First-principles data

Within r2SCAN, Ti4MoC5 (No. 166) is found to have an average volume per atom of 10.2 Å3/atom. LuAuS2 (P63/mmc) was studied in r2SCAN, where its average volume per atom equals 25.1 Å3/atom. V2RuC (No. 194) was studied in r2SCAN, where its average volume per atom equals 11.3 Å3/atom. Rh3Te8 (No. 148) was studied in r2SCAN+rVV10, where its average volume per atom equals 24.5 Å3/atom. AgMgGaTe3 (No. 20) was studied in r2SCAN+rVV10, where its average volume per atom equals 31.2 Å3/atom. Within r2SCAN+rVV10, YBiSn2O7 (No. 74) is found to have an average volume per atom of 13.1 Å3/atom. PrNdCo4 (No. 47) was studied in r2SCAN, where its average volume per atom equals 19.1 Å3/atom. Within r2SCAN, Ba2BiIrO6 (No. 148) is found to have an average volume per atom of 15.3 Å3/atom. Within r2SCAN, ScCu4In (F-43m) is found to have an average volume per atom of 14.4 Å3/atom. Within r2SCAN, HoRu2SiC (No. 63) is found to have an average volume per atom of 14.8 Å3/atom. Within r2SCAN, pyrite-type GeN2 (Pa-3) is found to have an average volume per atom of 8.6 Å3/atom. Within HSE06, MgAl2SiN4 (No. 121) is found to have an average volume per atom of 10.5 Å3/atom. Within r2SCAN+rVV10, Tm5Sb2 (No. 63) is found to have an average volume per atom of 26.9 Å3/atom. TaSbO5 (No. 15) was studied in r2SCAN+rVV10, where its average volume per atom equals 12.1 Å3/atom. Bi6TaO12 (R-3) was studied in r2SCAN, where its average volume per atom equals 15.3 Å3/atom. W3As2O12 (No. 14) was studied in HSE06, where its average volume per atom equals 14.9 Å3/atom. Rb2PdCl3F (No. 38) was studied in optB86b-vdW, where its average volume per atom equals 27.6 Å3/atom. CuGeAsS (No. 156) was studied in r2SCAN+rVV10, where its average volume per atom equals 19.8 Å3/atom. Within r2SCAN, LiAlSe2 (I-42d) is found to have an average volume per atom of 23.2 Å3/atom. Within r2SCAN+U, CaFe3Si4O12 (No. 4) is found to have an average volume per atom of 11.2 Å3/atom. CoPt2Al4 (No. 166) was studied in r2SCAN, where its average volume per atom equals 14.6 Å3/atom. Sn2Se3 (P-3m1) was studied in rev-vdW-DF2, where its average volume per atom equals 26.4 Å3/atom. Sc3CrC3 (No. 63) was studied in PBEsol, where its average volume per atom equals 13.0 Å3/atom. GeSi2Te6 (No. 15) was studied in r2SCAN+rVV10, where its average volume per atom equals 33.1 Å3/atom.